{"formula": "ZnS in the cubic F-43m structure with 6.25% of the S atoms replaced by I (1.6×10²¹ cm⁻³)", "case": "periodic array of neutral dopants, at the undoped r2SCAN lattice, no spin-orbit coupling", "xc": "HSE06 on r²SCAN geometries", "remark": "this method missed its lab check; the sampled k-points may miss some valleys", "upward shift of the absorption onset energy (pristine host, same electron density, uniform neutralising background) [eV]": 1.252, "Drude effective mass of the pure host with as many conduction electrons on a homogeneous positive background [m₀]": 0.462, "unscreened plasma frequency of the undoped host with the same number of electrons in a jellium background [eV]": 2.18}
{"formula": "Ge-doped InSb (F-43m, 9.0×10²⁰ cm⁻³, 6.25% of Sb sites substituted)", "case": "periodic array of neutral dopants, at the undoped r2SCAN+rVV10 lattice, no spin-orbit coupling", "xc": "LAK on r²SCAN geometries", "remark": "the same calculation in HSE06 missed its lab check", "blue shift of the absorption edge [eV]": 0.524, "hole Drude effective mass [m₀]": 0.402, "bare plasma energy [eV]": 1.76}
{"formula": "Ca-doped InAs (F-43m, 5.6×10²⁰ cm⁻³, 3.12% of In sites substituted)", "case": "periodic array of neutral dopants, at the undoped r2SCAN+rVV10 lattice, no spin-orbit coupling", "xc": "HSE06 on r²SCAN geometries", "remark": "this method missed its lab check", "band-filling shift of the absorption edge for as many holes in the rigid bands of the dopant-free host [eV]": 0.387, "optical mass m_opt of the pristine host in the rigid-band approximation (RBA) at equivalent hole doping [m₀]": 0.450, "unscreened plasma frequency ħω_p (rigid-band model of the undoped host, same hole density) [eV]": 1.30}
{"formula": "P-doped ZnTe (F-43m, 5.6×10²⁰ cm⁻³, 3.12% of Te sites substituted)", "case": "periodic array of neutral dopants, at the undoped r2SCAN+rVV10 lattice, no spin-orbit coupling", "xc": "r²SCAN", "remark": "the same calculation in HSE06 missed its lab check", "blue shift of the absorption edge [eV]": 0.251, "hole Drude effective mass [m₀]": 0.533, "bare plasma energy [eV]": 1.20}
{"formula": "InGaZnO4 (R3m) with H on 1% of the O sites (4.9×10²⁰ cm⁻³)", "case": "crystal with Ga and Zn in separate layers, periodic array of neutral dopants, site beside 1 Ga and 3 Zn, at the undoped r2SCAN lattice, no spin-orbit coupling", "xc": "LAK on r²SCAN geometries", "remark": "the same calculation in HSE06 missed its lab check", "BM shift (undoped host, RBA, same electron density n) [eV]": 0.766, "m*_opt (undoped host, rigid bands, same electron concentration) [m₀]": 0.359, "unscreened ħω_p (undoped host, rigid bands, same electron concentration) [eV]": 1.37}
{"formula": "heavily S-doped InN (P6₃mc) at a doping level of 4.5×10²⁰ cm⁻³ (1.39% of N replaced)", "case": "periodic array of neutral dopants, at the undoped r2SCAN lattice, no spin-orbit coupling", "xc": "r²SCAN", "remark": "the same calculation in HSE06 missed its lab check", "upward shift of the absorption onset energy (pristine host, same electron density, uniform neutralising background) [eV]": 1.351, "Drude effective mass of the pure host with as many conduction electrons on a homogeneous positive background [m₀]": 0.334, "unscreened plasma frequency of the undoped host with the same number of electrons in a jellium background [eV]": 1.36}